DFT results

HSE06 run on near-interface N_O in an a-HfO2/a-InGaZn4O7 stack, z = 1.9 Å into a-InGaZn4O7 (z = 0 at interface 2), bonding neighbors: 1 Ga, 1 In, 2 Zn (remark: one site in one model; a metastable level; includes a wider rearrangement of the stack; not converged with the cell's size; this method missed its lab check; includes rebonding) finished: E − E_V of amorphous InGaZn4O7 for the vertical 0 → -1 transition = 3.03 eV, energy gained by relaxing the defect in charge state -1 from the geometry of charge state 0 = 1.59 eV, E − E_V of amorphous InGaZn4O7 for the vertical -1 → 0 transition = 0.31 eV, energy gained by relaxing the defect in charge state 0 from the geometry of charge state -1 = 1.12 eV, ΔQ between the relaxed geometries of charge states 0 and -1 = 8.0 amu^½ Å